{"compound": "H loss from cyclo[C(CHCH2)CHCHCHCHCH]* to the surface, giving cyclo[C(CHCH)CHCHCHCHCH]* + H*, on Ru(10-15)", "method": "RPBE//rev-vdW-DF2", "activation barrier from the adsorbed reactant [eV]": 0.88, "energy of the transition state relative to the gas-phase reactant [eV]": -0.97}
{"compound": "the reaction CH4* → CH3* + H* on Mo(110) precovered with 5.3 CH3 per nm²", "system": "1.12 nm² cell", "method": "RPBE//rev-vdW-DF2", "remark": "the barrier may be too high, as the path starts above the reactants' lowest state", "activation barrier from the adsorbed reactant [eV]": 1.39, "reverse activation barrier from the separately adsorbed products [eV]": 0.90, "energy of the transition state relative to the gas-phase reactant [eV]": 1.47, "energy of the transition state less that on the clean surface, both relative to the gas [eV]": 0.33}